Calculated properties

1. P4/mmm MnPt(001) on I4mm BaSrTi2O6(110) [perovskite (100)]: r2SCAN+rVV10 with HSE06 band edges (remark: this method failed a lab check: a barrier's change between two metals on one substrate) electron Schottky barrier 0.20 eV, hole Schottky barrier 3.11 eV
2. Pd (001) coating on zircon-type HfSiO4 (101): r2SCAN+rVV10 with HSE06 band edges electron Schottky barrier 4.29 eV
3. Pm-3m VTc(110) on Fd-3m ZnGa2O4(110): r2SCAN+rVV10 with HSE06 band edges (remark: this method failed a lab check: a barrier's change between two metals on one substrate) electron Schottky barrier 1.13 eV, hole Schottky barrier 3.29 eV
4. monoclinic CuAl (001) on tetragonal MgSiAs2 (001): r2SCAN+rVV10 with HSE06 band edges (remark: this method failed a lab check: a barrier's change between two metals on one substrate) electron Schottky barrier 0.94 eV, hole Schottky barrier 0.81 eV
5. orthorhombic NbB (010) on orthorhombic RuGa2 (111): r2SCAN+rVV10 with HSE06 band edges (remark: this method failed a lab check: a barrier's change between two metals on one substrate) electron Schottky barrier 0.84 eV, hole Schottky barrier -0.25 eV
6. tetragonal Ta2Ni (211) on rhombohedral B6P (10-11): r2SCAN+rVV10 with HSE06 band edges (remark: this method failed a lab check: a barrier's change between two metals on one substrate) electron Schottky barrier 1.42 eV, hole Schottky barrier 1.78 eV
7. VSb2 on GaSb(001): r2SCAN with HSE06 band edges (remark: this method failed its lab check) electron Schottky barrier 0.46 eV, hole Schottky barrier 0.08 eV
8. P-6m2 MoC(11-20) on C2/c Nb2O5(100): r2SCAN+rVV10 with HSE06 band edges (remark: this method failed a lab check: a barrier's change between two metals on one substrate) electron Schottky barrier 0.26 eV, hole Schottky barrier 3.85 eV
9. Al (110)/monolayer MoSSe (Se side down) junction: r2SCAN+rVV10 with HSE06 band edges (remark: this method failed a lab check: a barrier's change between two contacts, against spectra) electron Schottky barrier 0.562 eV, hole Schottky barrier 1.386 eV
10. HfSn in contact with AlGaN2 (0001): r2SCAN with HSE06 band edges (remark: this method failed its lab check) electron Schottky barrier 1.56 eV, hole Schottky barrier 2.63 eV
11. Ti3Ga on GaN(000-1): r2SCAN with HSE06 band edges (remark: this method failed its lab check) electron Schottky barrier 0.35 eV, hole Schottky barrier 2.80 eV
12. Fe (110) coating on scheelite-type CaWO4 (001): r2SCAN+rVV10 with HSE06 band edges electron Schottky barrier 1.25 eV
13. ZrZn in contact with c-BN (001): r2SCAN with HSE06 band edges (remark: this method failed its lab check) electron Schottky barrier 2.98 eV, hole Schottky barrier 2.80 eV
14. orthorhombic RuB2 (001) on cubic CdSe (110): r2SCAN+rVV10 with HSE06 band edges (remark: this method failed a lab check: a barrier's change between two metals on one substrate) electron Schottky barrier 0.02 eV, hole Schottky barrier 1.37 eV
15. NbRh3 in contact with c-BN (110): r2SCAN with HSE06 band edges (remark: this method failed its lab check) electron Schottky barrier 3.07 eV, hole Schottky barrier 2.71 eV
16. HfPd3 on Si(110): r2SCAN with HSE06 band edges (remark: this method failed its lab check) electron Schottky barrier 0.50 eV, hole Schottky barrier 0.62 eV
17. Rh2Sn in contact with Ga2AsSb (001): r2SCAN with HSE06 band edges (remark: this method failed its lab check) electron Schottky barrier 0.19 eV, hole Schottky barrier 0.22 eV
18. Ti2In5 on 4H-SiC(0001): r2SCAN with HSE06 band edges (remark: this method failed its lab check) electron Schottky barrier 1.41 eV, hole Schottky barrier 1.73 eV
19. Pa-3 CuS2(110) on I41/amd ScVO4(101): r2SCAN+rVV10 with HSE06 band edges (remark: this method failed a lab check: a barrier's change between two metals on one substrate) electron Schottky barrier 1.46 eV, hole Schottky barrier 2.68 eV
20. hexagonal MoN (11-20) on rhombohedral RbTmO2 (0001): r2SCAN+rVV10 with HSE06 band edges (remark: this method failed a lab check: a barrier's change between two metals on one substrate; 4f levels left out) electron Schottky barrier 4.36 eV, hole Schottky barrier 0.76 eV
21. Cr (100)/monolayer InSe junction: r2SCAN+rVV10 with HSE06 band edges (remark: the sheet didn't stay whole; this method failed a lab check: a barrier's change between two contacts, against spectra) electron Schottky barrier 1.118 eV, hole Schottky barrier 1.294 eV
22. a-Sn0.6Zr0.4O2/4H-SiC insulator-semiconductor interface: r2SCAN with hybrid band edges (remark: a learned potential made the glass; this method failed a lab check: barrier for electrons) conduction band lineup (Sn0.6Zr0.4O2 measured from 4H-SiC) -0.854 eV
23. La(111) on AlF3(11−20) (rhombohedral trifluoride structure): r2SCAN+rVV10 with HSE06 band edges electron Schottky barrier 2.42 eV
24. fcc Al (111) on triclinic In4Sn3O12 (001): r2SCAN+rVV10 with HSE06 band edges (remark: this method failed a lab check: a barrier's change between two metals on one substrate) electron Schottky barrier -0.60 eV, hole Schottky barrier 3.38 eV